Computed values

PET-OMat-S+D3(BJ) (machine-learned potential) run on RuAlGa (Fdd2) finished: GH = 91.57 GPa, VRH Young's modulus = 234.0 GPa, highest Gamma-point phonon wavenumber of the calculated cell = 387.3 cm-1, mixing energy relative to RuAl₂ and RuGa₂ in the Fddd structure = -13.34 meV atom⁻¹, isotropic Poisson ratio (VRH) = 0.278, aggregate compressional wave velocity VP = 6.110 km s⁻¹
PBEsol run on cubic Br3 Fr1 Sn1 (#221) finished: GH = 9.77 GPa, VRH Young's modulus = 25.65 GPa, C11 = 52.75 GPa, C12 = 7.80 GPa
MACE-MPA-0 (machine-learned potential) run on hexagonal As2 Ti6 Zn1 (#189) finished: GH = 59.66 GPa, VRH Young's modulus = 158.6 GPa, C11 = 230.4 GPa, C12 = 138.4 GPa, C13 = 117.7 GPa, C33 = 196.8 GPa
PET-OMat-S (machine-learned potential) run on triclinic Pd5 Se1 (#2) finished: GH = 36.93 GPa, VRH Young's modulus = 102.1 GPa, isotropic Poisson ratio (VRH) = 0.383, aggregate compressional wave velocity VP = 4.245 km s⁻¹, polycrystalline shear wave velocity = 1.850 km s⁻¹, Debye temperature (elastic) = 248.6 K
SevenNet-l3i5 (machine-learned potential) run on La6MoO12 (R-3) finished: GH = 47.91 GPa, VRH Young's modulus = 126.5 GPa, C11 = 179.6 GPa, C12 = 92.09 GPa, C13 = 80.57 GPa, C33 = 189.6 GPa
PET-OMat-S (machine-learned potential) run on rhombohedral Al4 As1 Ga1 Sb4 (#160) finished: GH = 28.37 GPa, VRH Young's modulus = 71.44 GPa, C11 = 91.40 GPa, C12 = 30.85 GPa, C13 = 24.90 GPa, C33 = 101.0 GPa
MACE-MPA-0 (machine-learned potential) run on Zn2SnSiN4 (Pmn21) finished: GH = 81.46 GPa, VRH Young's modulus = 208.3 GPa, isotropic Poisson ratio (VRH) = 0.278, aggregate compressional wave velocity VP = 6.838 km s⁻¹, polycrystalline shear wave velocity = 3.790 km s⁻¹, Debye temperature (elastic) = 545.9 K
PET-OMat-S (machine-learned potential) run on tetragonal Co1 Pt3 (#123) finished: GH = 79.13 GPa, VRH Young's modulus = 210.1 GPa, C11 = 374.5 GPa, C12 = 102.1 GPa, C13 = 153.8 GPa, C33 = 263.9 GPa
PBEsol run on tetragonal ordered In₀.₂Al₀.₈N (#82) finished: GH = 102.6 GPa, VRH Young's modulus = 260.0 GPa, C11 = 295.7 GPa, C12 = 113.2 GPa, C13 = 147.8 GPa
PET-MAD-S 1.6 (machine-learned potential) run on hexagonal Hf2 Si1 (#189) finished: GH = 76.39 GPa, VRH Young's modulus = 191.3 GPa, C11 = 229.5 GPa, C12 = 74.03 GPa, C13 = 94.90 GPa, C33 = 174.9 GPa
PET-OMat-S+D3(BJ) (machine-learned potential) run on MgAl2SeS3 (Cm) finished: GH = 21.42 GPa, VRH Young's modulus = 55.56 GPa, highest Gamma-point phonon wavenumber of the calculated cell = 475.2 cm-1, mixing energy relative to MgAl₂Se₄ and MgAl₂S₄ in the I4̄2m structure = 3.704 meV atom⁻¹, isotropic Poisson ratio (VRH) = 0.297, aggregate compressional wave velocity VP = 5.202 km s⁻¹
r²SCAN run on monoclinic Cl2 Hg1 Sb2 Se2 (#12) finished: GH = 6.48 GPa, VRH Young's modulus = 17.01 GPa, isotropic Poisson ratio (VRH) = 0.312, aggregate compressional wave velocity VP = 2.091 km s⁻¹, polycrystalline shear wave velocity = 1.092 km s⁻¹, Debye temperature (elastic) = 117.9 K